α-cristobalite SiO2(101) with a single-silanol density of 4.9 nm⁻², reaction O-SnMe3* + NH3 → O-SnMe2(NH2)* + CH4 (co-reactant's ligand exchange; following O-H* + SnMe4 → O-SnMe3* + CH4; the grafted Sn is bonded to one O of the surface), lateral cell size 1.63 nm² / rev-vdW-DF2//r2SCAN+rVV10 (remark: r2SCAN+rVV10 missed its lab check on barriers; a higher saddle may lie on the way) / activation barrier (from the adsorbed state) 1.59 eV / transition-state energy (relative to the separated reactants) 0.94 eV / reverse barrier (largest rise from a minimum to a saddle) 1.63 eV